Crystal & Theory & Remark & Work function [eV] \\
\hline
Ti(0001) under 3% of biaxial compression & RPBE & the clean slab's structure differs between functionals & 4.13 \\